We ran LDA (VWN) on rhombohedral Nb2VB6 (space group No. 166) (remark: doubtful: it includes the strain energy of another functional's geometry) and found that its mixing energy relative to NbB2 and VB2 in the P6/mmm structure is 33.06 meV/atom.